freestanding (111)-oriented monoclinic Hf$_{0.5}$Zr$_{0.5}$O$_2$ (P21/c) thin film with a thickness of 3 cation layers, Hf/Zr in alternate layers, double-sided adsorption, 4 H$_2$O per side, cell area 49 Å²
functional: PBEsol on r2SCAN+rVV10 geometries
remark: not checked against measurements
relative energy (references: bulk monoclinic P21/c and free H$_2$O, 0 K): -121.9 meV per cation

unsupported (100) nanosheet comprising 6 cationic layers of orthorhombic Pca21-HfO$_2$, P ∥ c, 1 H$_2$O(ads) per face, 25 Å² cell
functional: HSE06 on r2SCAN+rVV10 geometries
remark: not checked against measurements
relative energy (references: bulk monoclinic P21/c and free H$_2$O, 0 K): 182.2 meV per cation
relative energy of the parent bulk polymorph, referenced to bulk monoclinic P21/c: 72.4 meV per cation

isolated slab with 6 metal-atom layers built from bulk antipolar Pbca ZrO$_2$ in the (100) orientation, reference cell for hkl: 10.1 × 5.3 × 5.1 Å, adsorbate loading per face: 4 H$_2$O per 27 Å²
functional: HSE06 on r2SCAN+rVV10 geometries
remark: not checked against measurements
relative energy (references: bulk monoclinic P21/c and free H$_2$O, 0 K): -124.1 meV per cation
relative energy of the parent bulk polymorph, referenced to bulk monoclinic P21/c: 55.1 meV per cation